Simulation summary

the fourth intermediate in the aqueous cleavage of the Si-N bond of SiF3-NHSiH3 (a cluster model of silicon nitride) by NH2O⁻, 3 further explicit waters, etchant at 1 mol/L, associative path; at this point: adduct | ωB97M-V/SMD//B3LYP-D4 | Si(central)–N(leaving) Wiberg index 0.58 | IAO charge on the central Si atom 1.88 e | IAO atomic charge on the departing N atom -1.18 e
second intermediate in the aqueous cleavage of the Si-N bond of Si(NHSiH3)(OSiH3)(OH)-NHSiH3 (a cluster model of silicon oxynitride) by water, 3 further explicit waters, in pure water, associative path; at this point: adduct | ωB97M-V/SMD//B3LYP-D4 | Si(central)–N(leaving) Wiberg index 0.35 | IAO charge on the central Si atom 1.80 e | IAO atomic charge on the departing N atom -0.93 e
first transition state in the aqueous cleavage of the Si-N bond of Si(OH)2-NH in the ring Si(OH)2NH(SiH2NH)3 (a cluster model of silicon nitride) by water (helped by H3PO4), 3 further explicit waters, etchant at 1 mol/L, associative path; at this point: Si-O forms | ωB97M-V/SMD//B3LYP-D4 | Si(central)–N(leaving) Wiberg index 0.50 | IAO charge on the central Si atom 1.84 e | IAO atomic charge on the departing N atom -0.94 e | Wiberg index of the developing Si···O bond 0.19
second transition state for cleavage of the Si–N bond in the SiCN cluster model Si(NH2)3-N(CH3)2 by HF2⁻ in water, 3 further explicit waters, etchant at 1 mol/L, associative path; at this point: Si-N breaks | ωB97M-V/SMD//B3LYP-D4 | Si(central)–N(leaving) Wiberg index 0.17 | IAO charge on the central Si atom 1.81 e | IAO atomic charge on the departing N atom -0.50 e
first activated complex in the rupture of the Si–N bond of Si(NHSiH3)2(OH)–NHSiH3 (a cluster mimicking silicon nitride) by H2PO4⁻ in aqueous medium, 3 further explicit waters, etchant at 1 mol/L, associative path; at this point: Si-O forms and H transfer | ωB97M-V/SMD//B3LYP-D4 | Si(central)–N(leaving) Wiberg index 0.77 | IAO charge on the central Si atom 1.74 e | IAO atomic charge on the departing N atom -1.17 e | Wiberg index of the developing Si···O bond 0.37
fourth intermediate in the aqueous cleavage of the Si-N bond of Si(NH2)2F-NHSiH3 (a cluster model of silicon nitride) by acid hydrolysis with H3O⁺, 6 further explicit waters, etchant at 1 mol/L, associative path; at this point: adduct | ωB97M-V/SMD//B3LYP-D4 | Si(central)–N(leaving) Wiberg index 0.68 | IAO charge on the central Si atom 1.80 e | IAO atomic charge on the departing N atom -1.20 e
fifth intermediate in the aqueous cleavage of the Si-N bond of SiF3-NHSiH3 (a cluster model of silicon nitride) by water (helped by H2PO4⁻), 3 further explicit waters, etchant at 1 mol/L, associative path; at this point: adduct | ωB97M-V/SMD//B3LYP-D4 | Si(central)–N(leaving) Wiberg index 0.45 | IAO charge on the central Si atom 2.00 e | IAO atomic charge on the departing N atom -0.96 e | Wiberg bond index of the newly formed Si–O bond 0.73
first transition state in the aqueous cleavage of the Si-N bond of Si(OH)3-NH2 (a cluster model of silicon nitride) by F⁻ with NH4⁺, 3 further explicit waters, etchant at 1 mol/L, its parts already together, associative path; at this point: Si-F forms and H transfer | ωB97M-V/SMD//B3LYP-D4 | Si(central)–N(leaving) Wiberg index 0.46 | IAO charge on the central Si atom 1.85 e | IAO atomic charge on the departing N atom -0.78 e | Wiberg index of the developing Si···F bond 0.19
first transition state in the aqueous cleavage of the Si-N bond of SiF3-NHSi(OH)3 (a cluster model of silicon nitride) by HF with H3O⁺, 3 further explicit waters, etchant at 1 mol/L, its parts already together, associative path; at this point: Si-F forms and H transfer | ωB97M-V/SMD//B3LYP-D4 | Si(central)–N(leaving) Wiberg index 0.81 | IAO charge on the central Si atom 2.04 e | IAO atomic charge on the departing N atom -1.22 e | Wiberg index of the developing Si···F bond 0.17
first intermediate in Si–N bond rupture by aqueous OH⁻ attack on a Si(OH)3–NHCH3 cluster representing SiCN, 3 further explicit waters, etchant at 1 mol/L, associative path; at this point: adduct | ωB97M-V/SMD//B3LYP-D4 | Si(central)–N(leaving) Wiberg index 0.68 | IAO charge on the central Si atom 1.82 e | IAO atomic charge on the departing N atom -0.84 e
Si(NHSiH3)(OH)2–NHSiH3 in aqueous solution, before any attack on the bond shown by the dash | ωB97M-V/SMD//B3LYP-D4 | Si(central)–N(leaving) Wiberg index 0.78 | IAO charge on the central Si atom 1.86 e | IAO atomic charge on the departing N atom -1.21 e | HOMO eigenvalue -9.760 eV | E_LUMO (possibly a diffuse state) 0.717 eV
the third transition state in the aqueous cleavage of the Si-N bond of Si(NH2)3-NHBH2 (a cluster model of SiBN) by HF, 3 further explicit waters, etchant at 1 mol/L, associative path; at this point: Si-N breaks and 2 H transfers | ωB97M-V/SMD//B3LYP-D4 | Si(central)–N(leaving) Wiberg index 0.40 | IAO charge on the central Si atom 1.78 e | IAO atomic charge on the departing N atom -0.87 e
sixth intermediate in the aqueous cleavage of the Si-N bond of Si(NH2)3-NHSi(OH)3 (a cluster model of silicon nitride) by water (helped by H3PO4), 3 further explicit waters, etchant at 1 mol/L, associative path; at this point: adduct | ωB97M-V/SMD//B3LYP-D4 | Si(central)–N(leaving) Wiberg index 0.83 | IAO charge on the central Si atom 1.77 e | IAO atomic charge on the departing N atom -1.20 e | Wiberg bond index of the newly formed Si–O bond 0.76
first transition state in SiCN etching by aqueous HF with H3O⁺, modeled as Si-N bond breaking in the Si(CH2SiH3)(OH)2-NHSiH3 cluster, 3 further explicit waters, etchant at 1 mol/L, its parts already together, associative path; at this point: Si-F forms | ωB97M-V/SMD//B3LYP-D4 | Si(central)–N(leaving) Wiberg index 0.51 | IAO charge on the central Si atom 1.78 e | IAO atomic charge on the departing N atom -0.94 e | Wiberg index of the developing Si···F bond 0.14
third intermediate in the aqueous cleavage of the Si-N bond of Si(NH2)2-NH in the ring Si(NH2)2NH(SiH2NH)2 (a cluster model of silicon nitride) by HF, 3 further explicit waters, etchant at 1 mol/L, associative path; at this point: adduct | ωB97M-V/SMD//B3LYP-D4 | Si(central)–N(leaving) Wiberg index 0.74 | IAO charge on the central Si atom 1.77 e | IAO atomic charge on the departing N atom -1.19 e | Wiberg bond index of the newly formed Si–F bond 0.48
first intermediate in the aqueous cleavage of the Si-N bond of SiF-NH at a corner of the cage Si4(NH)6, whose other corners bear H (a cluster model of silicon nitride) by water (helped by H3PO4), 3 further explicit waters, etchant at 1 mol/L, associative path; at this point: adduct | ωB97M-V/SMD//B3LYP-D4 | Si(central)–N(leaving) Wiberg index 0.78 | IAO charge on the central Si atom 1.81 e | IAO atomic charge on the departing N atom -1.19 e | Wiberg bond index of the newly formed Si–O bond 0.61
the second intermediate in the aqueous cleavage of the Si-N bond of SiF3-NHSiH3 (a cluster model of silicon nitride) by water (helped by NH3), 3 further explicit waters, etchant at 1 mol/L, associative path; at this point: adduct | ωB97M-V/SMD//B3LYP-D4 | Si(central)–N(leaving) Wiberg index 0.73 | IAO charge on the central Si atom 1.95 e | IAO atomic charge on the departing N atom -1.19 e | Wiberg bond index of the newly formed Si–O bond 0.69
second transition state in the aqueous cleavage of the Si-N bond of Si(NHSiH3)2(NH2)-NHSiH3 (a cluster model of silicon nitride) by HF with H3O⁺, 3 further explicit waters, etchant at 1 mol/L, its parts already together, associative path; at this point: H transfer | ωB97M-V/SMD//B3LYP-D4 | Si(central)–N(leaving) Wiberg index 0.62 | IAO charge on the central Si atom 1.75 e | IAO atomic charge on the departing N atom -1.07 e
second transition state in the aqueous cleavage of the Si-N bond of Si(NH2)2(OH)-NHSiH3 (a cluster model of silicon nitride) by water (helped by F⁻), 3 further explicit waters, etchant at 1 mol/L, associative path; at this point: 2 H transfers | ωB97M-V/SMD//B3LYP-D4 | Si(central)–N(leaving) Wiberg index 0.72 | IAO charge on the central Si atom 1.74 e | IAO atomic charge on the departing N atom -1.19 e
first transition state in the aqueous cleavage of the Si-N bond of Si(NH2)2(OH)-N(SiH3)2 (a cluster model of silicon nitride) by F⁻, 3 further explicit waters, etchant at 1 mol/L, associative path; at this point: Si-F forms | ωB97M-V/SMD//B3LYP-D4 | Si(central)–N(leaving) Wiberg index 0.64 | IAO charge on the central Si atom 1.76 e | IAO atomic charge on the departing N atom -1.33 e | Wiberg index of the developing Si···F bond 0.21
the first intermediate in the aqueous cleavage of the Si-N bond of Si(NHSiH3)2F-NHSiH3 (a cluster model of silicon nitride) by HF with H3PO4, 3 further explicit waters, etchant at 1 mol/L, its parts already together, associative path; at this point: adduct | ωB97M-V/SMD//B3LYP-D4 | Si(central)–N(leaving) Wiberg index 0.52 | IAO charge on the central Si atom 1.83 e | IAO atomic charge on the departing N atom -0.94 e
the first transition state in the aqueous cleavage of the Si-N bond of SiF3-NHSiH3 (a cluster model of silicon nitride) by HF with H3PO4, 3 further explicit waters, etchant at 1 mol/L, its parts already together, associative path; at this point: Si-F forms and H transfer | ωB97M-V/SMD//B3LYP-D4 | Si(central)–N(leaving) Wiberg index 0.86 | IAO charge on the central Si atom 2.05 e | IAO atomic charge on the departing N atom -1.20 e | Wiberg index of the developing Si···F bond 0.08
second transition state in the aqueous cleavage of the Si-N bond of Si(NH2)2(OH)-NHSiH3 (a cluster model of silicon nitride) by water (helped by ethylenediamine), 3 further explicit waters, etchant at 1 mol/L, associative path; at this point: H transfer | ωB97M-V/SMD//B3LYP-D4 | Si(central)–N(leaving) Wiberg index 0.74 | IAO charge on the central Si atom 1.75 e | IAO atomic charge on the departing N atom -1.18 e
the first transition state in the aqueous cleavage of the Si-N bond of SiF3-NHSiH3 (a cluster model of silicon nitride) by H2PO4⁻, 3 further explicit waters, etchant at 1 mol/L, associative path; at this point: Si-O forms | ωB97M-V/SMD//B3LYP-D4 | Si(central)–N(leaving) Wiberg index 0.86 | IAO charge on the central Si atom 2.07 e | IAO atomic charge on the departing N atom -1.22 e | Wiberg index of the developing Si···O bond 0.04
second transition structure in the reaction where the OH⁻ anion cleaves the Si–N bond of Si(NHSiH3)2(NH2)–NHSiH3 (a molecular model of silicon nitride) in water, 3 further explicit waters, etchant at 1 mol/L, associative path; at this point: H transfer | ωB97M-V/SMD//B3LYP-D4 | Si(central)–N(leaving) Wiberg index 0.46 | IAO charge on the central Si atom 1.69 e | IAO atomic charge on the departing N atom -1.05 e
the fifth transition state in the aqueous cleavage of the Si-N bond of Si(NH2)2F-NHSiH3 (a cluster model of silicon nitride) by F⁻, 6 further explicit waters, etchant at 1 mol/L, associative path; at this point: Si-F forms and H transfer | ωB97M-V/SMD//B3LYP-D4 | Si(central)–N(leaving) Wiberg index 0.70 | IAO charge on the central Si atom 1.82 e | IAO atomic charge on the departing N atom -1.20 e | Wiberg index of the developing Si···F bond 0.11
fourth transition state in the aqueous cleavage of the Si-N bond of Si(NH2)2F-NHSiH3 (a cluster model of silicon nitride) by water (helped by ethylenediamine), 3 further explicit waters, etchant at 1 mol/L, associative path; at this point: Si-N breaks | ωB97M-V/SMD//B3LYP-D4 | Si(central)–N(leaving) Wiberg index 0.19 | IAO charge on the central Si atom 1.84 e | IAO atomic charge on the departing N atom -0.99 e
fourth intermediate in the aqueous cleavage of the Si-N bond of Si(NHSiH3)2F-NHSiH3 (a cluster model of silicon nitride) by F⁻, 3 further explicit waters, etchant at 1 mol/L, associative path; at this point: adduct | ωB97M-V/SMD//B3LYP-D4 | Si(central)–N(leaving) Wiberg index 0.33 | IAO charge on the central Si atom 1.80 e | IAO atomic charge on the departing N atom -0.93 e | Wiberg bond index of the newly formed Si–O bond 0.59
first intermediate in the aqueous cleavage of the Si-N bond of Si(NHSiH3)2(OH)-NHSiH3 (a cluster model of silicon nitride) by water (helped by F⁻), 3 further explicit waters, etchant at 1 mol/L, associative path; at this point: adduct | ωB97M-V/SMD//B3LYP-D4 | Si(central)–N(leaving) Wiberg index 0.67 | IAO charge on the central Si atom 1.72 e | IAO atomic charge on the departing N atom -1.15 e
the second transition state in the aqueous cleavage of the Si-N bond of Si(OH)3-NH2 (a cluster model of silicon nitride) by HF2⁻, 3 further explicit waters, etchant at 1 mol/L, associative path; at this point: Si-N breaks | ωB97M-V/SMD//B3LYP-D4 | Si(central)–N(leaving) Wiberg index 0.17 | IAO charge on the central Si atom 1.94 e | IAO atomic charge on the departing N atom -0.82 e
the first transition state in the aqueous cleavage of the Si-N bond of Si(NHSiH3)3-NH2 (a cluster model of silicon nitride) by OH⁻, 3 further explicit waters, etchant at 1 mol/L, associative path; at this point: Si-O forms | ωB97M-V/SMD//B3LYP-D4 | Si(central)–N(leaving) Wiberg index 0.73 | IAO charge on the central Si atom 1.71 e | IAO atomic charge on the departing N atom -1.00 e | Wiberg index of the developing Si···O bond 0.15
sixth transition state in the aqueous cleavage of the Si-N bond of Si(NH2)3-NH2 (a cluster model of silicon nitride) by water (helped by H2PO4⁻), 3 further explicit waters, etchant at 1 mol/L, associative path; at this point: Si-O breaks and H transfer | ωB97M-V/SMD//B3LYP-D4 | Si(central)–N(leaving) Wiberg index 0.43 | IAO charge on the central Si atom 1.73 e | IAO atomic charge on the departing N atom -0.75 e